r2SCAN+U run on K2NiF4-type La2NiO4 finished: modulus of the nickel nuclear quadrupole coupling e²Qq/h = 42.0 MHz, highest zero-field quadrupole resonance frequency of the Ni nuclei = 21.0 MHz
r2SCAN run on hexagonal LaPd2Au3 (P6/mmm, no. 191) finished: modulus of the palladium nuclear quadrupole coupling e²Qq/h = 132 MHz, highest zero-field quadrupole resonance frequency of the Pd nuclei = 39.6 MHz